First-principles data

RPBE//r²SCAN+rVV10 run on hydroxylated bixbyite In2O3(111) surface with a bridging OH density of 3.4 nm⁻², reaction O-InMe2* + H2O2 → O-InMe(OMe)* + H2O (oxidant's insertion; following O-H* + InMe3 → O-InMe2* + CH4; the grafted In is bonded to one O and one OH of the surface), 1.78 nm² surface cell (remark: not checked against measurements; other bonds change too) finished: E(separated products) − E(separated reactants) = -2.58 eV, energy change from separated reactants to products still adsorbed on the surface = -3.02 eV, energy needed to release the adsorbed product into the gas phase = 0.44 eV
DD-r²SCAN run on diamond cubic Si, complex of the Fe interstitial and a Ge substitutional, net magnetization 3 μB (q = +1), 2 μB (q = 0) (remark: the pair isn't bound at some charges; from an extrapolated curve; such barriers missed their lab check, and real ones can be far lower) finished: classical barrier to electron trapping by the defect in charge state +1, from configuration-coordinate curves = 0.84 eV, ΔEb for hole capture, q = 0 (classical, from potential energy curves along the configuration coordinate) = 0.56 eV
r2SCAN run on hexagonal NbN (P-6m2), vacancy-assisted Zn migration, substitutional on the N site, paired with V_N (remark: not checked against measurements) finished: solute–vacancy binding enthalpy at 0 K (positive when the pair is bound) = 0.60 eV
B2GP-PLYP-D3(BJ)//ωB97X-D3(BJ) run on gas-phase dissociative ionization e⁻ + Ti(OMe)3(OSiMe3) → Ti(OMe)2(OSiMe3)⁺ + OCH3 + 2 e⁻ (remark: not checked against measurements) finished: thermochemical threshold Eth(0 K) = 10.59 eV
r²SCAN molecular dynamics run on GaN(0001) with three Cl for every four top Ga atoms, one impact of a neutral 15 eV Ar atom, incident along the normal, aimed at a point 0.1 Å from the middle of the widest gap between the top atoms, trajectory axis 0.89 Å from Ga sitting 0.1 Å below the top and 0.96 Å from N sitting 0.7 Å below the top, slab temperature 0 K, depth below the host's uppermost atom (above it counts as negative) (remark: one trajectory, not a mean) finished: projectile depth d(t = 53.5 fs) = -1.13 angstrom, projectile depth d(t = 59.1 fs) = -1.02 angstrom, projectile depth d(t = 101.2 fs) = -1.75 angstrom, projectile depth d(t = 143.3 fs) = -3.03 angstrom, projectile depth d(t = 162.9 fs) = -3.68 angstrom, projectile depth d(t = 202.2 fs) = -5.02 angstrom
rev-vdW-DF2 run on activated complex for fluorine diffusion into the (110) face of CoSi2 terminated by cobalt and silicon, F at 1.2 at./nm², between its strongest binding sites 0 to 2.15 Å and 2.15 to 4.3 Å under the surface finished: height of F relative to the top atomic plane of the clean surface = -1.29 angstrom, nearest-neighbor F–Si distance = 1.77 angstrom, nearest-neighbor F–Co distance = 1.91 angstrom, QTAIM charge of F = -0.92 e
r2SCAN run on amorphous InGaZnO4 (cooled at 3 K/ps), In atom (neighbours O at 2.10, 2.13, 2.18, 2.23 and 2.39 Å; nearest metal In at 3.17 Å; 2.09 Å from the defect) at an O vacancy holding one H (charge 0; as H on metal; the missing O was bonded to 2 In and 1 Zn; nearest metals In at 1.9 Å, In at 2.1 Å, Zn at 2.1 Å, Ga at 3.3 Å and Zn at 3.4 Å) (remark: not checked against measurements; a learned potential made the glass; it may ionize in a larger cell; this method's Ga and In couplings were 30 to 70% too small in two measured radicals; the isotropic part lacks core polarization; this form is never the stable one in HSE06) finished: ¹¹⁵In Fermi contact hyperfine coupling = 1574 MHz, principal hyperfine parameter Aii of ¹¹⁵In (smallest in magnitude) = 1544 MHz, ¹¹⁵In hyperfine coupling tensor principal component (intermediate in magnitude) = 1546 MHz, ¹¹⁵In hyperfine coupling tensor principal component (largest in magnitude) = 1631 MHz
HISS run on Nb_Hf near the a-HfO2/a-SiO2 interface, 0.2 Å into the amorphous HfO2 from interface 2, at a site bonded to 7 O, Fermi level at the VBM of amorphous HfO2, against bcc Nb and hcp Hf (remark: one site in one model; a hybrid's energy for a metal is a doubtful reference; not checked against measurements) finished: defect formation energy in charge state +1 = -0.41 eV, defect formation energy in charge state 0 = 3.01 eV
rev-vdW-DF2 run on CHOH on CO/Mo(110) at a precoverage of 10.7 CO/nm², surface cell area 1.12 nm² finished: adsorbate net charge from Bader charge analysis = -0.50 e, work function shift upon adsorption = -0.18 eV, ω_max of the adsorbate (harmonic) = 2812 1/cm
ωB97M-V//r²SCAN+rVV10 run on bare InAs(110), reaction H2O(g) → OH* + H* (dissociative adsorption; OH goes to the In atom and H to the As atom) at two bonded surface atoms (bare In and bare As), 1.57 nm² surface cell (remark: r2SCAN+rVV10 missed its lab check on barriers) finished: activation barrier from the adsorbed state = 1.75 eV, energy of the transition state above the separated reactants = 0.91 eV, Ea,rev = 0.67 eV
transition-state theory on r²SCAN+rVV10 run on single Zr adatom at a densely packed step edge of Pt(100) (remark: this method missed its lab check on barriers; the adatom is metastable, as it's lower once it enters or rearranges the surface; the program warned about an electronic state) finished: rate constant k(25 °C) per path for terrace hops = 2.1e-12 s⁻¹, rate constant k(100 °C) per path for terrace hops = 1.5e-07 s⁻¹, rate constant k(250 °C) per path for terrace hops = 0.052 s⁻¹, rate constant k(400 °C) per path for terrace hops = 61 s⁻¹
PBEsol on HSE06 geometries run on diamond-cubic Ge (Fd-3m), C on Ge's site next to interstitial H, at the measured lattice, charge 0, spin 1/2, about C3v symmetry, nucleus: Ge with 1 H at 2.17 Å and 3 Ge at 2.41 to 2.42 Å, with the most spin finished: spin density integrated over the atom's Voronoi cell = 0.324 electrons
HSE06 on r²SCAN geometries run on amorphous indium gallium oxide with an atomic In:Ga ratio of 1:1, In atom (bonded to 5 O; 3.79 Å from the defect) at an O vacancy holding one H (charge +1; as H on metal; the missing O was bonded to 1 In and 2 Ga; nearest metals Ga at 1.9 Å, Ga at 1.9 Å, In at 2.4 Å, In at 3.4 Å and Ga at 3.5 Å) (remark: such values missed their lab check, which had only other elements; a learned potential made the glass) finished: ¹¹⁵In NQCC (C_Q) = 108 MHz
HISS run on V_N–2H complex near the interface of Si3N4 on the polar Al0.25Ga0.75N faces, interface 1: metal-face Al0.25Ga0.75N(0001)/Si3N4, 1.4 Å into Al0.25Ga0.75N (remark: one site in one model; its depth differs with its charge; not checked against measurements) finished: binding energy against dissociation into 2 free H atoms (positive = bound), with charge +1 conserved = 4.27 eV, binding energy against dissociation into 2 free H atoms (positive = bound), with charge 0 conserved = 3.81 eV
HSE06 on r²SCAN+rVV10 geometries run on bilayer of GaSe-type Ga2SSe (Se-Ga-Ga-S from the bottom) on PtSe2 in AbC AbbA stacking, stacking written from the bottom layer up, anion sites capitalized, lattice mismatch fully accommodated by strain (remark: not checked against measurements) finished: calculated VBM–CBM gap = 1.86 eV
RPBE on r²SCAN geometries run on cubic ScAl (Pm-3m), vacancy-assisted Si migration, Si_Sc + V_Sc start, lowest-energy pair with Si on the Al site, rich limits from the elemental phases or spontaneous vacancy formation, competing phases ignored (remark: the same calculation in r2SCAN missed its lab check; the whole cell distorts, so it may depend on the cell's size; may not be converged with the cell's size; diffusion in real samples may be far faster) finished: Q with thermal equilibrium vacancies (Sc-rich limit) = 1.85 eV, Q with thermal equilibrium vacancies (Al-rich limit) = 0.98 eV
ωB97X-D3(BJ) run on gas-phase protolysis Hf(N(CH3)2)4 + CH3CH(CH3)OH → Hf(CH3CH(CH3)O)(N(CH3)2)3 + HN(CH3)2 finished: ΔSr(T = 298 K, P = 1 bar) = -2.4 J/(mol K), change in zero-point energy on reaction = 4.1 kJ/mol
r²SCAN on PBEsol geometries run on cubic W (Im-3m), interstitial carbon atom at a ⟨100⟩-type edge dislocation, dislocation with b = ⟨100⟩ lying along ⟨011⟩ in the (011) slip plane, defect–image distance 8.9 Å along the line (remark: this method missed its lab check) finished: defect–dislocation interaction energy, with attraction counted as positive = 3.14 eV
LAK on r²SCAN geometries run on amorphous indium gallium oxide with an atomic In:Ga ratio of 1:5, O atom (bonded to 3 Ga; 2.91 Å from the defect) at an O vacancy holding one H (charge +1; as H on metal; the missing O was bonded to 1 In and 2 Ga; nearest metals Ga at 1.6 Å, Ga at 2.0 Å, In at 2.5 Å, Ga at 3.3 Å and Ga at 3.6 Å) (remark: such values missed their lab check; a learned potential made the glass; the sign means little, as η is near 1) finished: nuclear quadrupole coupling constant C_Q of ¹⁷O = -4.29 MHz
r²SCAN on HSE06 geometries run on monoclinic ZrO2 (P21/c), Cr on Zr's site, charge -1, spin 3/2, about C1 symmetry, nucleus: O with 3 Zr at 2.08 to 2.14 Å, 2.79 Å from the atom with the most spin (remark: in a test radical the isotropic part was over 25% off the all-electron value) finished: isotropic hyperfine parameter a for ¹⁷O = -3.40 MHz, ¹⁷O dipolar hyperfine coupling T (A∥ = a_iso + 2T) = -1.02 MHz
HSE06 run on β-Si3N4 (P63/m), B on Si's site next to Ti on Si's site, in its lowest form at each charge (remark: not checked against measurements) finished: relaxation volume for q = -1, EF at the VBM = -0.5 Å3, relaxation volume ΔV_rel of the -1 charge state, Fermi energy at the conduction band edge = -2.7 Å3, strain derivative of the defect formation energy, dE_f/dε, for biaxial tension in the (001) plane, q = -1, EF at the VBM = 57 meV/%, strain sensitivity of the defect formation energy under [100] uniaxial tensile stress, signed minimum over orientations (q = -1, Fermi level at VBM) = -28 meV/%, max. dE_f/dε over orientations (uniaxial stress ∥ [100], tensile ε > 0, q = -1, EF = E_VBM) = 39 meV/%
DD-PBE0 on HSE06 geometries run on low quartz (SiO2), complex of substitutional Mg on the Si site and substitutional Ga on the Si site, charge 0, spin 1/2, about C1 symmetry, nucleus: Ga with 4 O at 1.74 to 2.21 Å, part of the defect, 3.55 Å from the atom with the most spin (remark: the isotropic part lacks core polarization) finished: Fermi contact term for ⁶⁹Ga = -0.34 MHz, anisotropic part (A∥ − a_iso)/2 of the ⁶⁹Ga hyperfine interaction = 0.34 MHz
rev-vdW-DF2 run on the reaction NH2* → NH* + H* on Ir(100) (remark: this method missed its lab check) finished: activation barrier relative to the adsorbed reactant = 1.25 eV
ωB97M-V/C-PCM//B3LYP-D4 run on the aqueous cleavage of the Si-H bond of SiH(OH)2-H by OH⁻, 3 further explicit waters, etchant at 1 mol/L, associative path (remark: this method missed its lab check) finished: Gibbs free energy change from the separated reactants to the product complex at 25 °C = -103.7 kJ/mol